Simulation summary

Within HSE06-D3(BJ)//r²SCAN+rVV10 with a CCSD(T) cluster correction, the reaction O-Ge(OMe)3* + H2O → O-Ge(OH)(OMe)2* + MeOH (co-reactant's ligand exchange; following O-H* + Ge(OMe)4 → O-Ge(OMe)3* + MeOH; the grafted Ge is bonded to one O of the surface) on α-cristobalite SiO2(101) surface with 4.9 single silanol groups/nm² (calculated in a cell of 1.63 square nanometers) (remark: r2SCAN+rVV10 missed its lab check on barriers; a higher saddle may lie on the way) is found to have an activation barrier, largest rise from a minimum to a saddle of 1.08 eV, a transition state energy E_TS referenced to the non-interacting reactants of 0.33 eV, a back-reaction barrier, largest climb from a minimum to a saddle point of 0.90 eV and an overall energy barrier including desorption (largest rise from any state to a subsequent one) of 1.08 eV.
The etch step Br(g) → Br (on its neighbour Ge), with none of the surface's bonds parted (the first reaction of Br• near the Ge-Ge back bond of (*Ge)GeBr3; once the site has reacted with 2 HBr) on mono-H-terminated Ge(100)-(2×1) (one H bonded to each dimer atom) (simulation cell with a 1.28 nm² cross-section parallel to the surface) was studied in HSE06-D3(BJ)//r²SCAN+rVV10 (remark: this method missed its lab check on barriers; a barrierless path may exist; a lower path may exist; another bond may react more easily; its electronic state is in doubt; semilocal DFT tends to lower or remove radicals' barriers; the etchant has already bound at the start; the saddle may be that of another motion), where its activation energy from the initial state equals 0.53 eV.
The etch step *OH + *OH → *O + H2O(g) (H2O forming from OH and a neighbouring OH; once the site has reacted with 2 HBr) on bare α-Al2O3(1-102) slab (computational cell spanning 1.22 nm² in the surface plane) was studied in HSE06-D3(BJ)//r²SCAN+rVV10 (remark: not checked against measurements; the initial surface may have a lower form), where its energy barrier equals 1.55 eV and its backward barrier from the surface-bound products equals 0.13 eV.
The etch step (*Si)2(*SiH)Si• + CH3F(g) → (*Si)2(*SiH)SiF + CH3(g) (the dangling bond taking F from CH3F) on Si(100)-(2×1), with one H on each dimer atom (1.18 nm² cell) was studied in HSE06-D3(BJ)//r²SCAN+rVV10 (remark: this method missed its lab check on barriers; semilocal DFT tends to lower or remove radicals' barriers), where its ΔE‡ relative to the adsorbed reactants equals 1.00 eV, its transition state energy E_TS referenced to the free reactants equals 0.79 eV, its backward barrier from the surface-bound products equals 1.74 eV and its overall energy barrier (largest increase from any state to a subsequent one, including desorption) equals 1.00 eV.
The etch step (*N)2SiF2 + HCl(g) → (*N)SiClF2 + *NH (HCl breaking the Si-N back bond; once the site has reacted with 1 HF) on a-Si3N4 with 4.3 NH2/nm² and 4.3 NH/nm² (Si site, starting coordination 2 F (1.59, 1.60 Å) + 2 N (1.71, 1.73 Å), rupture of the 1.71 Å bond, lateral cell area 1.16 nm²) was studied in r²SCAN+rVV10 (remark: this method missed its lab check on barriers; a higher saddle may lie on the way; a proton is already shared or passed in the adsorbed state; its edge-sharing tetrahedra may be unusually reactive; one patch of a glass that a learned potential made; one site of one small amorphous model; the saddle covers only a later part of the step; the saddle may be that of another motion; the surface is metastable, as it has a lower form), where its ΔE‡ relative to the adsorbed reactants equals 1.50 eV.
Within rev-vdW-DF2//r²SCAN+rVV10, the reaction Co(C5H5)(CO)* → Co(C5H5)* + CO* (further dissociation; following CoCp(CO)2 → Co(C5H5)(CO)* + CO*; the grafted Co is bonded to three Pt of the surface) on clean Pt(111) (cell cross-section 1.07 nm² parallel to the surface) (remark: not checked against measurements; its electronic state is in doubt) is found to have an activation energy from the start of the reaction path of 0.36 eV and a reverse barrier of 0.60 eV.
Within r²SCAN on r²SCAN+rVV10 geometries, the reaction Si-O + NH3 → Si-NH2 + H-O of one molecule with one Si-O bond in amorphous TiSi2O6 (at one 1.63 Å bond picked as typical, with the attacked Si bonded to 4 O, and the leaving O to 2 Si at an angle of 126° to the bond) (remark: barely checked against measurements; a learned potential made the glass; other bonds change too; probably about 0.2 eV too low, to judge by coupled cluster on molecules; the search is unsure in glasses with a metal; includes the molecule's move from another atom, where it may react more easily) is found to have an activation energy relative to the molecule's lowest-energy state next to the bond of 2.37 eV.
The reaction O-H* + SiH(NMe2)3 → O-SiH(NMe2)2* + HNMe2 (first ligand exchange) on hydroxylated monoclinic HfO2(001), with 7.6 bridging OH per nm² (calculated in a cell of 1.06 square nanometers) was studied in r²SCAN+rVV10 (remark: this method missed its lab check on barriers), where its barrier height ΔE‡ referenced to the adsorbed reactant state equals 0.21 eV, its transition state energy E_TS referenced to the non-interacting reactants equals -0.93 eV and its backward activation energy from the adsorbed product complex equals 0.19 eV.
Within rev-vdW-DF2//r²SCAN+rVV10, the etch step (*Ge)(*Si)Ge(OH)2 + H2O(g) → (*Ge)Ge(OH)3 + *SiH (H2O breaking the Ge-Si back bond; once the site has reacted with 1 H2O) on Si0.5Ge0.5(100)-(2×1), with one H on each dimer atom (at the Ge that starts bonded to O at 1.79, O at 1.80, Si at 2.40 and Ge at 2.44 Å, whose 2.40 Å bond breaks, 1.22 nm² cell) (remark: r2SCAN+rVV10 missed its lab check on barriers; one random arrangement of the alloy) is found to have a ΔE‡ relative to the adsorbed reactants of 1.63 eV, a transition state energy E_TS referenced to the free reactants of 1.15 eV and a reverse barrier of 1.09 eV.
The ligand transfer F* + TiBr4 → Br* + TiFBr3, which hands Br to a top Zn atom (originally bonded to 4 F and 1 O) on surface-fluorinated wurtzite ZnO(10-10), θ(F) = 11.9 nm⁻² (simulation cell with a 1.34 nm² cross-section parallel to the surface) was studied in rev-vdW-DF2//r²SCAN+rVV10 (remark: r2SCAN+rVV10 missed its lab check on barriers; a higher saddle may lie on the way; a ligand has nearly transferred in the adsorbed state; a lower path may exist; the barrier may be largely the molecule's release from another site; the surface is metastable, as it has a lower form), where its intrinsic barrier from the adsorbed state equals 0.45 eV and its overall barrier including desorption (largest rise from any state to a later one) equals 0.45 eV.
Within r²SCAN+rVV10, the reaction O-H* + Ga(NMe2)3 → O-Ga(NMe2)2* + HNMe2 (first ligand exchange) on hydroxylated cubic bixbyite In2O3(111) with 3.4 bridging OH groups per nm² (cell cross-section 1.78 nm² parallel to the surface) (remark: this method missed its lab check on barriers; no saddle was found; the barrier from the intact adsorbed state is unknown; the path is probably at a poor site) is found to have an activation energy from the start of the reaction path of 0.00 eV.
The etch step (*O)Si(OH)3 + H2O(g) → *OH + Si(OH)4(g) (H2O breaking the last Si-O back bond, with a neighbouring group of the surface as the proton's relay; once the site has reacted with 2 H2O) on a-Si2N2O with coverages of 1.7 nm⁻² for NH2, 3.4 nm⁻² for OH and 3.4 nm⁻² for NH (Si site with initial Si-O bond lengths of 1.62, 1.63, 1.63 and 1.68 Å, cleavage of the 1.68 Å bond, 1.18 nm² surface cell) was studied in HSE06-D3(BJ)//r²SCAN+rVV10 (remark: r2SCAN+rVV10 missed its lab check on barriers; a barrierless path may exist; a higher saddle may lie on the way; its edge-sharing tetrahedra may be unusually reactive; one patch of a glass that a learned potential made; one site of one small amorphous model; the saddle covers only a later part of the step; the surface is metastable, as it has a lower form), where its ΔE‡ relative to the adsorbed reactants equals 0.89 eV and its transition state energy E_TS referenced to the free reactants equals 0.22 eV.